1. 1T-FeCl2, 1T-type starting structure, octahedral coordination: rev-vdW-DF2 density of states within about 0.2 eV of the Fermi level 0.805 states/eV per atom, mean Fermi velocity 1.483 10⁵ m/s, spin polarisation near the Fermi level -100 %, largest spin moment on one atom 3.498 μB, energy relative to the R-3m structure -0.64 meV/atom; vs measured: FeCl2 (R-3m): ordered moment 4.2 μB (for Fe, 4.2 K)